Simulation summary

Within hybrid DFT (HSE06), MnAlSi in I4mm is found to have a calculated minimum direct band gap of 2.32 eV.